r2SCAN+D3(BJ) run on ZrS₃ (space group P2₁/m), +3% uniaxial strain along [010], other dimensions held finished: lowest q = 0 optical phonon frequency ν_opt (minus sign if imaginary) = 80.54 cm^-1
DFT (PBEsol) run on SnGaSb (space group P3̄m1), +3% uniaxial strain along [1-100] finished: lowest q = 0 optical phonon frequency ν_opt (minus sign if imaginary) = 28.62 cm^-1